{"compound": "amorphous indium gallium oxide with an atomic In:Ga ratio of 1:1", "system": "Ga atom (neighbours O at 1.87, 1.90, 1.91, 1.93 and 2.29 Å; nearest metal Ga at 3.10 Å; 3.94 Å from the defect) at an O vacancy (charge +2; the missing O was bonded to 1 In and 2 Ga; nearest metals In at 2.1 Å, Ga at 2.2 Å, Ga at 2.3 Å, Ga at 2.7 Å and Ga at 3.2 Å)", "method": "LAK on r²SCAN geometries", "remark": "such values missed their lab check; a learned potential made the glass; includes a lasting rearrangement of the glass", "gallium-71 quadrupolar coupling C_Q [MHz]": 25.6, "quadrupolar asymmetry parameter η_Q": 0.39}
{"compound": "a-InGaZnO4 obtained at a quenching rate of 270 K ps⁻¹", "system": "Ga atom (bonded to 4 O and 1 H; to 5 O without the defect; 1.72 Å from the defect) at an O vacancy holding one H (charge -1; as H on metal; the missing O was bonded to 1 In, 1 Ga and 1 Zn; nearest metals Zn at 1.5 Å, Ga at 2.0 Å, In at 2.8 Å, In at 3.2 Å and Ga at 3.3 Å)", "method": "HSE06 on r²SCAN geometries", "remark": "such values missed their lab check; a learned potential made the glass; it may ionize in a larger cell; metals trap two of the electrons, and in HSE06 such forms are almost never as stable as charge +1", "gallium-71 quadrupolar coupling C_Q [MHz]": 9.8}
{"compound": "glassy Ga2O3", "system": "Ga atom (bonded to 4 O; to 5 O without the defect; 3.81 Å from the defect) at an O vacancy (charge 0; the missing O was bonded to 3 Ga; nearest metals Ga at 1.6 Å, Ga at 1.6 Å, Ga at 3.0 Å, Ga at 3.1 Å and Ga at 3.8 Å)", "method": "HSE06 on r²SCAN geometries", "remark": "such values missed their lab check; a learned potential made the glass", "gallium-71 quadrupolar coupling C_Q [MHz]": -26.6}
{"compound": "amorphous In-Ga oxide (In:Ga = 3:1)", "system": "Ga atom (bonded to 4 O; 3.98 Å from the defect) at interstitial H (charge -1; as a hydroxyl; nearest metals In at 2.5 Å, In at 2.7 Å, In at 2.7 Å, In at 2.7 Å and In at 2.8 Å)", "method": "DFT (r2SCAN)", "remark": "such values missed their lab check; a learned potential made the glass; it may ionize in a larger cell; metals trap two of the electrons, and in HSE06 such forms are almost never as stable as charge +1", "gallium-71 quadrupolar coupling C_Q [MHz]": -18.2, "quadrupolar asymmetry parameter η_Q": 0.38}